1. α-cristobalite SiO2(101) with 4.9 single silanols per nm², adsorbed product of the step Mo(CO)6 → Mo(CO)5* + CO, coverage 0.61 per nm²: r²SCAN on r²SCAN+rVV10 geometries (remark: the product may have lower forms) ΔVL on adsorption with respect to the adsorbate-free substrate 0.35 eV
2. Ta [Im-3m], Ru on Ta's site: r²SCAN + defect scattering theory residual resistivity increase per at.% of defects, dilute limit 1.86 μΩ cm per at.%
3. the gas-phase reaction Hf(nPr)Cl3 → HfHCl3 + propene: PBE0-D3(BJ) (remark: not checked against measurements; the saddle lies below the separated products) enthalpy of activation, ΔH‡, at T = 298 K for one step 115.7 kJ/mol, molar entropy of activation for one step at 298 K and 1 bar -13 J/(mol K)
4. tantalum vacancy on the silicon/tantalum-terminated (11-20) face of C40-type TaSi₂, ideal surface with the energetically preferred termination: r²SCAN + transition-state theory with r²SCAN vibrations (remark: this method missed its lab check on pure metals' adatoms; a lower path may exist; a lower form of the defect may exist; may not be converged with the cell's size; this ideal face wouldn't be stable in equilibrium) lg D_defect (D in cm²/s, 300 °C, ⊥ [001]) -21.9